r2SCAN+SOC predicts that hole carriers in BaAl$_2$Si$_3$O$_4$N$_4$ in Cmc2$_1$ has a Seebeck coefficient at 900 K (doping 1e+18 per cm³) of 786 μV/K, a Seebeck coefficient at 900 K (doping 1e+19 per cm³) of 588 μV/K, a Seebeck coefficient at 900 K (doping 1e+20 per cm³) of 390 μV/K and a Seebeck coefficient at 900 K (doping 1e+21 per cm³) of 194 μV/K.
r2SCAN meta-GGA gives SrAlSiH in P3m1 a non-polar reference's energy above the crystal of 70.8 meV/atom.
r2SCAN+rVV10 gives BaSn$_3$S$_6$ in P2$_1$/m (300 K) a lattice thermal conductivity (a) of 1.0 W/(m K), a lattice thermal conductivity (b) of 1.7 W/(m K) and a lattice thermal conductivity (c) of 1.2 W/(m K).
r2SCAN+rVV10 predicts that CsHoCoSe$_3$ in Cmcm (remark: 4f levels left out) has an energy above hull of 0.0 meV/atom, a density of 5.69 g/cm³ and a net moment without 4f moments of 0.00 μB per formula unit.